First-principles data

ωB97M-V//r2SCAN+rVV10 with a CCSD(T) cluster correction predicts that the reaction PH3(g) + H* → PH2* + H2(g) (exchange with a surface group; the two bonds swap partners) at a surface Si atom on Si(001)-(2×1):H at an in-plane strain of +1.5% (A = 2.44 nm² per surface cell) (remark: not checked against measurements) has an energy of adsorption before reaction, with negative values for bound states of -0.30 eV, a reaction energy from separated reactants to separated products of -0.23 eV, a reaction energy ΔE, separated reactants → adsorbed products (before desorption) of -0.28 eV and a desorption energy E_des (gaseous product) of 0.04 eV.
HSE06-D3(BJ)//r2SCAN+rVV10 gives the reaction GeH4(g) → GeH3* + H* (dissociative adsorption) at the two atoms of one dimer (bare Si and bare Si) on adsorbate-free Si₀.₅Ge₀.₅(001)-(2×1) (A = 2.46 nm² per surface cell) (remark: not checked against measurements; one random arrangement of the alloy) an energy of adsorption before reaction, with negative values for bound states of -0.46 eV and an energy of the product relative to the separated reactants of -2.38 eV.
rev-vdW-DF2//r2SCAN+rVV10 gives the reaction CBr4(g) → CBr3* + Br* (dissociative adsorption; CBr3 goes to the In atom and Br to the P atom) at the two atoms of one dimer (bare In and bare P) on clean InP(001)-2×4 with mixed dimers (2.77 nm² cell) (remark: not checked against measurements) an energy of adsorption before reaction, with negative values for bound states of -0.67 eV, an energy of the product relative to the separated reactants of -1.21 eV and a reaction energy at the most stable site found, from separated reactants to product of -2.48 eV.
RPBE//r2SCAN+rVV10 gives the etch step (*N)2(*NH)SiCl + H2O(g) → (*N)2SiCl(OH)···*NH2 (H2O adding across the Si-N back bond (to *NH)) on β-Si₃N₄(0001) with a mixed termination of 6.0 NH₂ nm⁻² and 6.0 NH nm⁻² (simulation cell of 1.50 nm²) (remark: not checked against measurements) an energy change on adsorption of the intact reactant (negative if bound) of -0.12 eV and a reaction energy from separated reactants to product at the most favorable site found of 1.68 eV.
HSE06-D3(BJ)//r2SCAN+rVV10 with a CCSD(T) cluster correction gives the etch step (*O)2Si(OH)2 + HF(g) → (*O)SiF(OH)2 + *OH (HF breaking the Si-O back bond; once the site has reacted with 1 H2O) on noncrystalline SiO₂ surface with 4.1 OH per 100 Å² (initial coordination shell of the reacting Si: 4 O at 1.61, 1.63, 1.63 and 1.63 Å, scissile bond 1.63 Å, supercell area 1.45 nm²) (remark: not checked against measurements; one patch of a glass that a learned potential made; one site of one small amorphous model; the surface is metastable, as it has a lower form) an energy change on adsorption of the intact reactant (negative if bound) of -0.55 eV and an E(product) − E(separated reactants) of -0.33 eV.
RPBE//r2SCAN+rVV10 predicts that the reaction SnH4(g) → SnH3* + H* (dissociative adsorption) at two bonded surface atoms (bare Ge and bare Ge) on Ge(110) surface with its remaining dangling bonds terminated by H (A = 1.36 nm² per surface cell) (remark: not checked against measurements) has an energy of adsorption before reaction, with negative values for bound states of 0.11 eV and an energy of the product relative to the separated reactants of -1.08 eV.
rev-vdW-DF2//r2SCAN+rVV10 gives the reaction N-H* + SiH2Cl2 → N-SiH2Cl* + HCl (first ligand exchange) on AlN(10-10), outermost Al atoms each bonded to one NH₂, outermost N atoms each bonded to one H (A = 0.93 nm² per surface cell) (remark: not checked against measurements) an energy of adsorption before reaction, with negative values for bound states of -0.88 eV, a reaction energy from separated reactants to separated products of 0.03 eV, a reaction energy from separated reactants to separated products, best site found of -0.12 eV, a reaction energy ΔE, separated reactants → adsorbed products (before desorption) of -0.41 eV and a desorption energy E_des (gaseous product) of 0.45 eV.
HSE06-D3(BJ)//r2SCAN+rVV10 gives the ligand transfer F* + Al(CH3)3 → CH3* + AlF(CH3)2, which hands CH3 to a top Hf atom (originally bonded to 5 F and 3 O) on F-covered monoclinic HfO₂(-111), 18.3 F atoms/nm² (surface area of 1.31 nm² per cell) (remark: not checked against measurements; the starting site has a lower form; the surface is metastable, as it has a lower form) an energy of adsorption before the reaction step (negative if bound) of -0.86 eV, a reaction energy from the separated reactants to the separated products of 0.17 eV, a reaction energy before product desorption, relative to the separated reactants of -1.49 eV and a desorption energy of the product molecule of 1.66 eV.
HSE06-D3(BJ)//r2SCAN+rVV10 predicts that the reaction Si2H6(g) → SiH3* + SiH3* (dissociative adsorption) at the two atoms of one dimer (bare As and bare As) on clean GaAs(001)-c(4×4)β (the dimer is the middle one of its block, 1.28 nm² cell) (remark: not checked against measurements) has an energy of adsorption before reaction, with negative values for bound states of -0.57 eV.
rev-vdW-DF2//r2SCAN+rVV10 gives the etch step NF3(g) → F (on 1 Si) + NF2 (near the surface, with no covalent bond to it) (NF3 breaking its N-F bond) on bare CoSi2(111), ending in a Si-Co-Si trilayer (1.10 nm² cell) (remark: not checked against measurements) an energy of adsorption before the reaction step (negative if bound) of -0.12 eV.